Crystal, Symmetry, Theory, Remark, AgInS₂–AgInSe₂ mixing energy (Pmn21 endmembers as reference) [meV/atom]
monoclinic AgInSeS, "Pm, No. 6", HSE06, -, 4.272
monoclinic Ag₂In₂Se₃S, "Pm, No. 6", LDA, doubtful: it includes the strain energy of another functional's geometry, -1.772